DFT results

With r²SCAN, we obtain for a Ga atom (bonded to 5 O; 3.46 Å from the defect) at an O vacancy (charge 0; the missing O was bonded to 3 Ga; nearest metals Ga at 1.5 Å, Ga at 1.6 Å, Ga at 2.6 Å, Ga at 3.5 Å and Zn at 3.5 Å) in In-Ga-Zn oxide (amorphous, 1:4:1 metal atomic ratio) (remark: such values missed their lab check; a learned potential made the glass) a quadrupole interaction constant C_Q of the ⁷¹Ga nucleus of -15.4 MHz and a quadrupolar asymmetry parameter η$_{Q}$ of 0.81.